* terbium hexaboride (Pm-3m, #221), (111) slab, 9.4 Å slab: optPBE-vdW net magnetic moment μ 0.83 μB per atom
* copper indium sulfide (Pnma, #62): GGA-PBEsol (remark: doubtful: the gap is so narrow that the bands may be inverted) directional harmonic mean hole mass ⟨1/mh*⟩⁻¹ 0.812 m_0; vs experimental value: CuInS2 (roquesite, I-42d): hole mass = 1.3 m_e (Hall effect)